Calculated properties

RuCuZn2 (No. 225)
functional: LDA
D(E) averaged from about 0.2 eV below to about 0.2 eV above E_F: 0.270 states/eV per atom
mean magnitude of the group velocity on the Fermi surface: 6.719 10⁵ m/s

L12 MnNi3 (Pm-3m)
functional: MACE-MPA-0 (machine-learned potential)
frequency of the lowest Γ-point optical mode (negative values denote imaginary frequencies): 192.2 cm-1

Ca2Os2SiGeC (No. 8)
functional: r²SCAN+SOC
D(E) averaged from about 0.4 eV below to about 0.4 eV above E_F: 0.339 states/eV per atom
mixing enthalpy with respect to C2/m Ca2Os2Ge2C and C2/m Ca2Os2Si2C: -2.045 meV per atom

TiAg3Te4 (No. 215)
functional: SCAN
calculated energy gap: 0.00 eV

V2In (No. 139), -1% biaxial strain in the (001) plane
functional: N12
mean atomic volume: 15.6 Å³ per atom

Mg3AsCl3 (Pm-3m)
functional: N12
harmonic mean of the directional hole effective masses: 0.631 m_0
Hill-averaged shear modulus G_H: 34.90 GPa
Young's modulus E in the Hill approximation: 85.74 GPa
stiffness matrix element C11: 102.5 GPa
stiffness matrix element C12: 27.66 GPa

Al5As4Sb (No. 119)
functional: PBEsol
remark: doubtful
harmonic mean of the directional hole effective masses: 0.236 m_0

CaSnSeO6 (No. 149)
functional: r²SCAN+rVV10
ΔH_f: -1.75 eV per atom

MnP-type nickel monogermanide
functional: HSE06
remark: without LO-TO splitting
ω_max(Γ): 277 cm-1

gallium sesquiselenide (Ga2Se3) (No. 109), +2.4% biaxial strain in the (001) plane, other dimensions held
functional: PBEsol
energy relative to the unstrained structure: 7.131 meV per atom
avg. in-plane stress (+ = tension): 1.635 GPa

LaPtSb (No. 216)
functional: optB88-vdW
ΔH_f: -1.12 eV per atom

full-Heusler TiFe2Ge (Fm-3m)
functional: SCAN
ΔH_f: -0.48 eV per atom

KMgBO3 (No. 15)
functional: PBEsol
calculated direct band gap: 4.295 eV

Al3P2As (No. 44), -1.6% biaxial strain in the (001) plane
functional: LDA
mean atomic volume: 20.6 Å³ per atom

Sn3Pb2Si3 (P3m1), +0.5% biaxial strain in the (10-10) plane
functional: PBEsol+D3(BJ)
mean atomic volume: 29.8 Å³ per atom

Co4Pd (No. 71)
functional: PET-OMat-S (machine-learned potential)
Hill-averaged shear modulus G_H: 82.40 GPa
Young's modulus E in the Hill approximation: 210.9 GPa
Voigt-Reuss-Hill Poisson ratio ν_VRH: 0.280
longitudinal sound velocity v_l (polycrystalline): 5.307 km/s
aggregate shear-wave velocity V_S: 2.933 km/s
Debye temperature (elastic): 426.6 K